{"compound": "RbKAuSb", "space_group": "P21/m", "system": "Ca substituting for Rb, 1 in 8", "method": "DFT-r2SCAN", "remark": "doubtful", "net spin magnetic moment per cell [μ_B]": 0.000, "maximum atom-resolved spin moment [μ_B]": 0.000}